DFT results

formula; space group; system; functional; remark; result
potassium bisulfide(11-20) surface; R3m, no. 160; 7.4 Å thick layer; r2SCAN+rVV10; doubtful: it includes the strain energy of another functional's geometry; surface energy 0.30 J/m2
CaPd2Sb(100) surface; Pnma, no. 62; 11.3 Å thick layer; r²SCAN; -; work function 4.31 eV
AuLaS2(001) surface; Pmma, no. 51; 5.8 Å thick layer; HISS; doubtful: it includes the strain energy of another functional's geometry; surface energy 0.27 J/m2
PdSeY2(11-20) surface; R-3m, no. 166; 7.9 Å thick layer; r²SCAN; -; surface energy 1.01 J/m2